Simulation summary

With a collision-limit estimate on ωB97M-V//PBE0-D3(BJ), we obtain for the gas-phase reaction IrCp(CO)(PH3) → IrCp(CO) + PH3 (remark: not checked against measurements; a ground state's spin is unsure) an upper limit of log10 k∞ (k∞ in s⁻¹) at 200 °C of -7.5, an upper limit of log10 k∞ (k∞ in s⁻¹) at 300 °C of -3.0 and an upper limit of log10 k∞ (k∞ in s⁻¹) at 400 °C of 0.2.
With a collision-limit estimate on ωB97M-V//PBE0-D3(BJ), we obtain for the gas-phase reaction InCl2(Me-amd) → InCl(Me-amd) + Cl (Me-amd: N,N'-dimethylacetamidinato) (remark: not checked against measurements) an upper limit of log10 k∞ (k∞ in s⁻¹) at 200 °C of -26.9, an upper limit of log10 k∞ (k∞ in s⁻¹) at 300 °C of -19.2 and an upper limit of log10 k∞ (k∞ in s⁻¹) at 400 °C of -13.8.
Calculations on the gas-phase reaction [AlH2(OH)]2 → 2 AlH2(OH) with a collision-limit estimate on ωB97M-V//PBE0-D3(BJ) (remark: not checked against measurements) yield an upper limit of log10 k∞ (k∞ in s⁻¹) at 200 °C of -6.2, an upper limit of log10 k∞ (k∞ in s⁻¹) at 300 °C of -1.8 and an upper limit of log10 k∞ (k∞ in s⁻¹) at 400 °C of 1.2.
Calculations on the gas-phase reaction Ge(NMe2)(OH)3 → Ge(OH)3 + NMe2 with a collision-limit estimate on r²SCAN-D4//PBE0-D3(BJ) (remark: not checked against measurements) yield an upper limit of log10 k∞ (k∞ in s⁻¹) at 200 °C of -11.3, an upper limit of log10 k∞ (k∞ in s⁻¹) at 300 °C of -5.9 and an upper limit of log10 k∞ (k∞ in s⁻¹) at 400 °C of -2.1.
Calculations on the gas-phase reaction Rh(MeCp)(chd) → Rh(MeCp) + chd (chd: 1,3-cyclohexadiene) with a collision-limit estimate on ωB97M(2)//PBE0-D3(BJ) (remark: not checked against measurements) yield an upper limit of log10 k∞ (k∞ in s⁻¹) at 200 °C of -20.8, an upper limit of log10 k∞ (k∞ in s⁻¹) at 300 °C of -13.5 and an upper limit of log10 k∞ (k∞ in s⁻¹) at 400 °C of -8.4.
With a collision-limit estimate on ωB97M(2)//PBE0-D3(BJ), we obtain for the gas-phase reaction HfCp2(NEtMe)2 → HfCp2(NEtMe) + NEtMe (remark: not checked against measurements) an upper limit of log10 k∞ (k∞ in s⁻¹) at 200 °C of -14.3, an upper limit of log10 k∞ (k∞ in s⁻¹) at 300 °C of -8.1 and an upper limit of log10 k∞ (k∞ in s⁻¹) at 400 °C of -3.8.
Calculations on the gas-phase reaction Se(tBu)Cl → SeCl + tBu with a collision-limit estimate on ωB97M-V//PBE0-D3(BJ) (remark: not checked against measurements) yield an upper limit of log10 k∞ (k∞ in s⁻¹) at 200 °C of -8.0, an upper limit of log10 k∞ (k∞ in s⁻¹) at 300 °C of -3.3 and an upper limit of log10 k∞ (k∞ in s⁻¹) at 400 °C of 0.0.
With a collision-limit estimate on ωB97M-V//PBE0-D3(BJ), we obtain for the gas-phase reaction CrCl2 → CrCl + Cl (remark: not checked against measurements) an upper limit of log10 k∞ (k∞ in s⁻¹) at 200 °C of -25.1, an upper limit of log10 k∞ (k∞ in s⁻¹) at 300 °C of -18.0 and an upper limit of log10 k∞ (k∞ in s⁻¹) at 400 °C of -13.0.
Calculations on the gas-phase reaction AlF3(CO) → AlF3 + CO with a collision-limit estimate on PBE0-D3(BJ) (remark: not checked against measurements) yield an upper limit of log10 k∞ (k∞ in s⁻¹) at 200 °C of 9.9, an upper limit of log10 k∞ (k∞ in s⁻¹) at 300 °C of 11.1 and an upper limit of log10 k∞ (k∞ in s⁻¹) at 400 °C of 11.9.
With a collision-limit estimate on ωB97M-V//PBE0-D3(BJ), we obtain for the gas-phase reaction [AgH]2 → 2 AgH (remark: not checked against measurements) an upper limit of log10 k∞ (k∞ in s⁻¹) at 200 °C of 3.5, an upper limit of log10 k∞ (k∞ in s⁻¹) at 300 °C of 5.5 and an upper limit of log10 k∞ (k∞ in s⁻¹) at 400 °C of 6.9.
Calculations on the gas-phase reaction Si(NHtBu)4 → Si(NHtBu)3 + NHtBu with a collision-limit estimate on PBE0-D3(BJ) (remark: not checked against measurements) yield an upper limit of log10 k∞ (k∞ in s⁻¹) at 200 °C of -24.0, an upper limit of log10 k∞ (k∞ in s⁻¹) at 300 °C of -16.1 and an upper limit of log10 k∞ (k∞ in s⁻¹) at 400 °C of -10.6.
Calculations on the gas-phase reaction AlCl(OiPr)2 → AlCl(OiPr) + OiPr with a collision-limit estimate on r²SCAN-D4//PBE0-D3(BJ) (remark: not checked against measurements) yield an upper limit of log10 k∞ (k∞ in s⁻¹) at 200 °C of -29.7, an upper limit of log10 k∞ (k∞ in s⁻¹) at 300 °C of -20.9 and an upper limit of log10 k∞ (k∞ in s⁻¹) at 400 °C of -14.8.
With a collision-limit estimate on r²SCAN-D4//PBE0-D3(BJ), we obtain for the gas-phase reaction ScCp2(vinyl) → ScCp2 + vinyl (remark: not checked against measurements) an upper limit of log10 k∞ (k∞ in s⁻¹) at 200 °C of -11.6, an upper limit of log10 k∞ (k∞ in s⁻¹) at 300 °C of -6.2 and an upper limit of log10 k∞ (k∞ in s⁻¹) at 400 °C of -2.4.
Calculations on the gas-phase reaction AsH2Br → AsH2 + Br with a collision-limit estimate on ωB97M-V//PBE0-D3(BJ) (remark: not checked against measurements) yield an upper limit of log10 k∞ (k∞ in s⁻¹) at 200 °C of -11.0, an upper limit of log10 k∞ (k∞ in s⁻¹) at 300 °C of -6.3 and an upper limit of log10 k∞ (k∞ in s⁻¹) at 400 °C of -3.0.
Calculations on the gas-phase reaction ZrCl3(NEt2) → ZrCl3 + NEt2 with a collision-limit estimate on ωB97M(2)//PBE0-D3(BJ) (remark: not checked against measurements) yield an upper limit of log10 k∞ (k∞ in s⁻¹) at 200 °C of -23.0, an upper limit of log10 k∞ (k∞ in s⁻¹) at 300 °C of -15.6 and an upper limit of log10 k∞ (k∞ in s⁻¹) at 400 °C of -10.5.
Calculations on the gas-phase reaction Ru(CO)4(PMe3) → Ru(CO)4 + PMe3 with a collision-limit estimate on ωB97M(2)//PBE0-D3(BJ) (remark: not checked against measurements) yield an upper limit of log10 k∞ (k∞ in s⁻¹) at 200 °C of -2.5, an upper limit of log10 k∞ (k∞ in s⁻¹) at 300 °C of 1.3 and an upper limit of log10 k∞ (k∞ in s⁻¹) at 400 °C of 4.0.